formula, space group, functional, ρ_calc [g/cm3], E_hull (compound itself excluded from the hull) [meV/atom], cohesive energy [eV per atom], DOS at the Fermi level [per eV per atom]
Mo6Fe11C5, "C2/m, No. 12", r2SCAN, 8.44, 139, 5.54, 0.57